MgCdZn2O4 [Pm]
functional: DFT-PBE
lattice parameter a: 5.425 Å
b lattice parameter: 3.362 Å
unit cell dimension c: 5.881 Å

galena (PbS) [Fm-3m], (001) surface, 9.0 Å film
functional: DFT-r2SCAN
CBM depth below vacuum: 3.33 eV
experimental value: PbS (Fm-3m): electron affinity = 4.6 eV (300 K)

Al5GaN6 [No. 156], carbon-on-nitrogen substitution (site 5 of 6), 16.7% C substitution
functional: DFT-PBE
lattice parameter a: 3.144 Å
unit cell dimension c: 15.59 Å
average distance from the impurity site to the 4 nearest atoms: 2.013 Å
relative change in mean atomic volume: 2.849 %

VNb, (010)-cut slab, slab thickness ca. 14 Å, Miller indices {110} in the underlying cubic lattice, W substitution at the outermost V positions
functional: DFT-PBE
E_vac − EF: 4.66 eV

Sn3GeSi2N8 [Imm2], neutral Sn vacancy (6-fold site), 28-atom cell
functional: DFT-PBEsol
remark: doubtful: the moment doesn't fit the electron count, so bands are partly filled on this k-mesh
net magnetic moment of the simulation cell (spin only): 3.016 Bohr magnetons
maximum local spin moment: 0.390 Bohr magnetons

HfSbCl [No. 156]
functional: rSCAN
density of states within about 0.2 eV of the Fermi energy: 0.533 states/eV per atom

rh-indium sesquioxide, (0001) facet, thickness t = 4.9 Å
functional: PBE+D3
remark: doubtful: it includes the strain energy of another functional's geometry
surface formation energy: 1.26 J m⁻²

InAlN2 [No. 115]
functional: DFT-PBEsol
volumetric mass density: 5.520 g cm⁻³
average nearest-neighbor distance: 1.975 Å
average distance from Al to its 4 nearest neighbors: 1.920 Å
average distance from In to its 4 nearest neighbors: 2.140 Å

chromium trichloride, 2D sheet
functional: DFT-PBEsol
lattice parameter a: 5.920 Å
average nearest-neighbor distance: 2.324 Å
vertical distance between the top and bottom atoms: 2.648 Å
average distance from Cr to its 6 nearest neighbors: 2.324 Å

WNi4 [I4/m]
functional: PET-OMat-S (machine-learned potential)
ΔEf: -0.11 eV atom⁻¹

platinum(IV) sulfide [No. 164], 2D sheet, 4 ML
functional: optB88-vdW
ionisation energy: 5.49 eV

TiSiO4 [Cmmm], (100) surface, 12.6 Å film
functional: DFT-HSE06
computed direct gap Eg,dir: 2.873 eV